* Sr-Ca compound Sr3Ca4 (I4/mmm, #139): HSE06 (remark: doubtful: it includes the strain energy of another functional's geometry) formation energy 0.0 eV/atom
* HgZn3S3Te (P3m1, #156), (11-20) surface plane, 8.0 Å thick film: PBEsol surface energy 0.2 J/m2
* Y3C2 (P-3m1), (11-20) surface, 5.4 Å film: SG4 (remark: doubtful: it includes the strain energy of another functional's geometry) surface energy 1.7 J/m2
* AuCu3-type YTl3 (Pm-3m), (111) surface, 8.1 Å film: PBEsol work function 3.8 eV
* barium bismuth niobium oxide (Ba2BiNbO6) (R3, #146), point defect Nb_i^0, vs. pure elements, 30 atoms/cell: MACE-MPA-0 (machine-learned potential) formation energy 0.6 eV
* Ta-V-W compound TaV2W3 (P4/mmm, #123), (110) surface plane, 8.8 Å thick film: HSE06 density of states within about 0.2 eV of the Fermi level 0.674 states/eV per atom
* Sr2BiI (R-3m), (11-20) surface, 4.9 Å film: HSE06 mean distance to the nearest neighbour 3.244 Å, distance between the film's outermost nuclei 2.868 Å, shortest distance between two atoms 3.232 Å
* Sc-Ag-Zn compound Sc3AgZn8 (P3m1, #156): PET-OMat-S (machine-learned potential) shear modulus (Hill average) 35.95 GPa, Young's modulus (Hill average) 93.62 GPa, highest zone-centre vibration of the computed cell 256.8 cm⁻¹, energy of mixing from ScZn2 and AgZn2 in the P63/mmc structure -26.11 meV/atom, Poisson's ratio (Hill average) 0.302, longitudinal speed of sound in a polycrystal 4.469 km/s
* LaV2Si2C (P4/mmm, #123), point defect Si_i^0, 24-site supercell: PBEsol density of states within about 0.4 eV of the Fermi level 0.646 states/eV per atom
* calcium yttrium silver sulfide (CaYAgS3) (P21/m, #11), (100) surface plane, 7.3 Å thick film: HSE06 surface energy 0.9 J/m2
* lanthanum aluminum silicide (La2AlSi) (P21/m, #11), (100) surface plane, 11.7 Å thick film: AM05 work function 2.7 eV
* 3R-NbSe2 (R3m): vdW-DF2 density of states within about 0.4 eV of the Fermi level 0.768 states/eV per atom
* indium gallium aluminum antimonide (In4GaAlSb6) (Pmm2, #25), point defect Cd_In (site 2 of 4), 1 out of 8: HSE06 density of states within about 0.4 eV of the Fermi level 0.363 states/eV per atom
* HfRhSi (Pnma): HSE03 density of states within about 0.4 eV of the Fermi level 0.523 states/eV per atom
* magnesium cadmium zinc selenide (MgCdZnSe3) (P63mc, #186), (10-10) surface plane, 10.8 Å thick film: r2SCAN electron affinity 3.9 eV
* Pt2Si (P31m), W substituting for Pt (4-fold site), 1 in 18: r2SCAN density of states within about 0.4 eV of the Fermi level 0.332 states/eV per atom
* lithium uranium bromide (Li2UBr6) (C2/m, #12): r²SCAN+SOC largest spin moment on one atom 1.995 μB, largest orbital moment on one atom, in size 1.057 μB
* barium lanthanum iron oxide (Ba2LaFeO6) (Fm-3m, #225): HSE06 (remark: not the ground state) formation energy -2.4 eV/atom
* tricalcium dinitride (P-3m1, #164), (10-11) surface plane, 17.8 Å thick film: LDA ionization potential 2.5 eV
* hafnium bismuth telluride (HfBiTe) (R-3m, #166), isolated sheet, thickness of 3 layers: r²SCAN+D3(BJ) (remark: doubtful) work function 4.7 eV
* ZrPdAs (P31m), Ti substituting for Zr, 1 in 9: PET-OMat-S (machine-learned potential) substitution energy 0.7 eV
* indium mercury telluride (In6HgTe4) (P-1, #2): r2SCAN lattice constant a 6.445 Å, lattice constant b 6.455 Å, lattice constant c 8.639 Å, density 6.744 g/cm³, mean distance to the nearest neighbour 2.983 Å, shortest distance between two atoms 2.920 Å
* Pt-Cu-Ag compound PtCuAg4 (C2/m, #12): r2SCAN density of states within about 0.4 eV of the Fermi level 0.307 states/eV per atom, energy of mixing from PtCu5 and PtAg5 in the C2/m structure 66.44 meV/atom
* V2Cr3 (I4/mmm), Zr substituting for V, 1 in 10: rMS-RPBEl density of states within about 0.4 eV of the Fermi level 0.860 states/eV per atom